Calculated properties

evGW0@r2SCAN run on monoclinic aluminum niobate [P2/c], under biaxial strain of -1% in the (100) plane finished: calculated energy band gap = 5.31 eV
HSE run on trigonal C3 Hf3 Mo2 Ti1 [P3m1], keeping the TiNb₃Mo₂C₃ lattice finished: calculated energy band gap = 0.00 eV